Within HSE06-D3(BJ)//r²SCAN+rVV10 with a ωB97M-V cluster correction, the etch step (*O)3SiH + HF(g) + HF(g) → (*O)3SiF + HF(g) + H2(g) (HF replacing H, with a second HF as the proton's relay) on α-cristobalite SiO2(101) with 4.9 Si-H per nm² (1.63 nm² surface cell) (remark: r2SCAN+rVV10 missed its lab check on barriers) is found to have an activation energy from the adsorbed state of 1.63 eV, a transition-state energy relative to the separated reactants of 1.00 eV and a reverse activation energy relative to the adsorbed products of 2.72 eV.

The reaction Si-H* + TiBr4 → Si-Br* + TiHBr3 on Si(100) (2×1) reconstructed surface with every dimer atom capped by one H (1.18 nm² supercell) was studied in rev-vdW-DF2//r²SCAN+rVV10 (remark: r2SCAN+rVV10 missed its lab check on barriers), where its activation barrier from the adsorbed state equals 1.03 eV and its transition-state energy relative to the separated reactants equals 0.65 eV.